Simulation summary

When TaMgTeO$_6$ in P$\bar{3}$1c is calculated with DFT-r2SCAN, the quadrupole coupling size (O) is 5.37 MHz and the highest NQR line (O) is 1.54 MHz.
We ran r2SCAN+U on USrKCl$_6$ in P$\bar{3}$1c and found that its mean electron mass is 21.00 m_e.
When Sn$_6$Ga$_7$ in R$\bar{3}$m is calculated with DFT-r2SCAN, the computed band gap with spin-orbit coupling is 0.00 eV.
We ran r2SCAN+rVV10 on AgMo6Se6 in C2/m and found that its states at the Fermi level per eV per atom of its element (Ag 4d) is 0.067, its states at the Fermi level per eV per atom of its element (Mo 4d) is 0.46 and its states at the Fermi level per eV per atom of its element (Se 4p) is 0.22.
When AlAgSeS in Cc is calculated with GW (G0W0 from r2SCAN), the computed band gap is 2.97 eV.
We ran DFT-r2SCAN on Al$_3$Ta$_4$Ti$_2$C$_3$ in C2/c and found that its states at the Fermi level is 0.32 per eV per atom.
We ran r2SCAN+rVV10 on C14H12N2O in P-1 and found that its electron density of states mass is 5.5 m_e, its effective density of conduction states at 300 K is 3.2e+20 per cm³, its distance to the next conduction band is 0.08 eV, its hole mass is 10 m_e, its hole density of states mass is 8.6 m_e and its effective density of valence states at 300 K is 6.3e+20 per cm³.
When NiGaS2 in P-4m2 is calculated with DFT-r2SCAN, the net moment is 0.25 μB/atom.
When Sc$_7$FeCl$_{12}$ in R$\bar{3}$ is calculated with DFT-r2SCAN, the volume is 23.4 Å³/atom.
When In$_2$AuSr in Cmcm is calculated with DFT-r2SCAN, the width of hyperbolic range is 0.00 eV and the mean interband ε2 from 800 to 2500 nm is 34.
When CaAg2HgCl6 in R3 is calculated with r2SCAN+rVV10, the volume is 24.6 Å³/atom.
We ran DFT-r2SCAN on PtPdCo$_2$Si$_2$ in P4mm and found that its plasma frequency is 3.95 eV, its rms Fermi velocity is 3.43 ×10⁵ m/s, its resistivity times mean free path is 11.8 ×10⁻¹⁶ Ω m², its lowest plasma frequency is 3.72 eV, its highest plasma frequency is 4.05 eV and its resistivity times mean free path along best axis is 10.8 ×10⁻¹⁶ Ω m².
We ran DFT-r2SCAN on Pt5CuP in P4/mmm and found that its bulk modulus is 235 GPa.
We ran r2SCAN shifted to the HSE06 gap on Rb$_2$GeW$_3$O$_{12}$ in C2 and found that its refractive index at 589 nm (along b) is 2.04, its refractive index at 589 nm (at 51° from c) is 2.10 and its refractive index at 589 nm (at 18° from a) is 2.13.
We ran DFT-r2SCAN on TaCu4Au5 in P4/mmm and found that its unscreened plasma energy of free electrons is 6.34 eV, its least unscreened plasma energy over polarisations is 5.15 eV, its plasmonic quality −ε1/ε2 at 633 nm is 0.94, its sunlight absorbed by an opaque piece is 25 %, its daylight through a 10 nm film is 34 % and its width of hyperbolic range is 0.00 eV.
When ScY$_2$Na$_3$O$_6$ in C2/m is calculated with DFT-r2SCAN, the electron density of states mass is 1.7 m_e, the effective density of conduction states at 300 K is 5.7e+19 per cm³, the distance to the next conduction band is 0.47 eV, the hole mass is 3.0 m_e, the hole density of states mass is 9.0 m_e and the effective density of valence states at 300 K is 6.7e+20 per cm³.
When C9H18N2O4 in P21 is calculated with r2SCAN with spin–orbit coupling, the valence spin splitting is 0.00 meV and the conduction spin splitting is 0.00 meV.
When MnHg$_2$KBr$_8$ in P$\bar{1}$ is calculated with r2SCAN+U+rVV10, the electron mass (at 9° from [110]) is 0.92 m_e, the electron mass (at 8° from the normal to the ab plane) is 3.1 m_e and the electron mass (at 4° from [1−10]) is 4.6 m_e.
When Ga$_4$Cu$_3$Sc$_2$ in Cmce is calculated with DFT-r2SCAN, the width of hyperbolic range is 0.00 eV and the mean interband ε2 from 800 to 2500 nm is 48.
We ran DFT-r2SCAN on Co$_3$Sc$_2$Ge in P6$_3$/mmc and found that its bulk modulus is 132 GPa.
When Ti$_6$BaO$_{11}$ in Cmc2$_1$ is calculated with r2SCAN+U, the distance to the next valence band of its spin is 0.02 eV.
When Zn$_6$Nb$_7$ in R$\bar{3}$m is calculated with DFT-r2SCAN, the mean interband ε2 from 800 to 2500 nm is 57.
We ran r2SCAN+U on MnLiNaO$_3$ in C2/m and found that its site moments (Mn) is 2.66 μB.
When CuCaSi in P$\bar{6}$m2 is calculated with DFT-r2SCAN, the mean Bader charge (Ca) is 1.42 e, the mean Bader charge (Cu) is -0.66 e and the mean Bader charge (Si) is -0.76 e.